Within scalar-relativistic PBE0, the Ti–Kr pair (neutral atoms, isolated) (zero of energy at infinitely separated atoms, lowest electronic state obtained) (remark: not checked against measurements) is found to have an energy relative to the separated atoms at R = 1.2 Å of 59.51 eV, an energy relative to the separated atoms at R = 1.3 Å of 40.75 eV, an energy relative to the separated atoms at R = 1.4 Å of 28.13 eV, an energy relative to the separated atoms at R = 1.5 Å of 19.41 eV, an energy relative to the separated atoms at R = 1.6 Å of 13.39 eV and an energy relative to the separated atoms at R = 1.8 Å of 6.342 eV. the K–Bi pair (neutral atoms, isolated) (zero of energy at infinitely separated atoms, lowest electronic state obtained) was studied in scalar-relativistic Hartree-Fock (remark: not checked against measurements; lacks spin-orbit coupling, which matters here), where its energy relative to the separated atoms at R = 1.1 Å equals 141.9 eV, its energy relative to the separated atoms at R = 1.2 Å equals 99.24 eV, its energy relative to the separated atoms at R = 1.3 Å equals 69.93 eV, its energy relative to the separated atoms at R = 1.4 Å equals 49.50 eV, its energy relative to the separated atoms at R = 1.5 Å equals 35.26 eV and its energy relative to the separated atoms at R = 1.6 Å equals 25.34 eV. the Ir–Hg pair (neutral atoms, isolated) (zero of energy at infinitely separated atoms, lowest electronic state obtained) was studied in scalar-relativistic Hartree-Fock (remark: not checked against measurements), where its energy relative to the separated atoms at R = 1 Å equals 352.2 eV and its energy relative to the separated atoms at R = 1.1 Å equals 224.9 eV. Within scalar-relativistic LDA, an isolated pair of neutral Ru and Hg atoms (lowest electronic state found, relative to the separate atoms) (remark: not checked against measurements) is found to have an energy relative to the separated atoms at R = 1.5 Å of 31.04 eV, an energy relative to the separated atoms at R = 1.6 Å of 19.97 eV, an energy relative to the separated atoms at R = 1.8 Å of 7.655 eV, an energy relative to the separated atoms at R = 2 Å of 2.148 eV, an energy relative to the separated atoms at R = 2.2 Å of 0.008 eV and an energy relative to the separated atoms at R = 2.4 Å of -0.630 eV. the Li–Br pair (neutral atoms, isolated) (zero of energy at infinitely separated atoms, lowest electronic state obtained) was studied in scalar-relativistic MP2 (remark: not checked against measurements; less sure, as one determinant describes the pair poorly), where its energy relative to the separated atoms at R = 0.125 Å equals 5119.5 eV and its energy relative to the separated atoms at R = 0.15 Å equals 3708.9 eV. the F–K pair (neutral atoms, isolated) (zero of energy at infinitely separated atoms, lowest electronic state obtained) was studied in scalar-relativistic ωB97M-V (remark: not checked against measurements), where its energy relative to the separated atoms at R = 0.125 Å equals 8774.1 eV, its energy relative to the separated atoms at R = 0.15 Å equals 6460.2 eV, its energy relative to the separated atoms at R = 0.2 Å equals 3790.4 eV, its energy relative to the separated atoms at R = 0.25 Å equals 2378.5 eV, its energy relative to the separated atoms at R = 0.3 Å equals 1581.4 eV and its energy relative to the separated atoms at R = 0.35 Å equals 1108.7 eV. Within scalar-relativistic PBE0, the Na–Hf pair (neutral atoms, isolated) (zero of energy at infinitely separated atoms, lowest electronic state obtained) (remark: not checked against measurements; lacks spin-orbit coupling, which matters here) is found to have an energy relative to the separated atoms at R = 1.5 Å of 13.22 eV, an energy relative to the separated atoms at R = 1.6 Å of 9.212 eV, an energy relative to the separated atoms at R = 1.8 Å of 4.726 eV, an energy relative to the separated atoms at R = 2 Å of 2.533 eV, an energy relative to the separated atoms at R = 2.2 Å of 1.333 eV and an energy relative to the separated atoms at R = 2.4 Å of 0.653 eV. Within scalar-relativistic Hartree-Fock, the H–Fe pair (neutral atoms, isolated) (zero of energy at infinitely separated atoms, lowest electronic state obtained) (remark: not checked against measurements) is found to have an energy relative to the separated atoms at R = 0.25 Å of 396.8 eV, an energy relative to the separated atoms at R = 0.3 Å of 261.5 eV, an energy relative to the separated atoms at R = 0.35 Å of 176.9 eV, an energy relative to the separated atoms at R = 0.4 Å of 122.7 eV, an energy relative to the separated atoms at R = 0.45 Å of 87.11 eV and an energy relative to the separated atoms at R = 0.5 Å of 63.30 eV. an isolated pair of neutral Ne and Cs atoms (lowest electronic state found, relative to the separate atoms) was studied in scalar-relativistic Hartree-Fock (remark: not checked against measurements), where its energy relative to the separated atoms at R = 0.6 Å equals 628.9 eV, its energy relative to the separated atoms at R = 0.7 Å equals 394.7 eV, its energy relative to the separated atoms at R = 0.8 Å equals 246.8 eV, its energy relative to the separated atoms at R = 0.9 Å equals 153.3 eV, its energy relative to the separated atoms at R = 1 Å equals 97.36 eV and its energy relative to the separated atoms at R = 1.1 Å equals 64.02 eV. Within scalar-relativistic CCSD(T), the Cr–Zr pair (neutral atoms, isolated) (zero of energy at infinitely separated atoms, lowest electronic state obtained) (remark: not checked against measurements) is found to have an energy relative to the separated atoms at R = 0.8 Å of 299.0 eV, an energy relative to the separated atoms at R = 0.9 Å of 172.1 eV, an energy relative to the separated atoms at R = 1 Å of 101.0 eV, an energy relative to the separated atoms at R = 1.1 Å of 59.76 eV, an energy relative to the separated atoms at R = 1.2 Å of 34.88 eV and an energy relative to the separated atoms at R = 1.3 Å of 19.59 eV. Within scalar-relativistic ωB97M-V, the Y–In pair (neutral atoms, isolated) (zero of energy at infinitely separated atoms, lowest electronic state obtained) (remark: not checked against measurements) is found to have an energy relative to the separated atoms at R = 0.7 Å of 960.4 eV, an energy relative to the separated atoms at R = 0.8 Å of 575.7 eV, an energy relative to the separated atoms at R = 0.9 Å of 352.7 eV, an energy relative to the separated atoms at R = 1 Å of 224.7 eV, an energy relative to the separated atoms at R = 1.1 Å of 148.2 eV and an energy relative to the separated atoms at R = 1.2 Å of 100.1 eV. the Se–Hg pair (neutral atoms, isolated) (zero of energy at infinitely separated atoms, lowest electronic state obtained) was studied in scalar-relativistic CCSD(T) (remark: not checked against measurements), where its energy relative to the separated atoms at R = 0.5 Å equals 3240.2 eV, its energy relative to the separated atoms at R = 0.6 Å equals 1717.9 eV, its energy relative to the separated atoms at R = 0.7 Å equals 987.7 eV, its energy relative to the separated atoms at R = 0.8 Å equals 598.3 eV, its energy relative to the separated atoms at R = 0.9 Å equals 368.3 eV and its energy relative to the separated atoms at R = 1 Å equals 227.9 eV.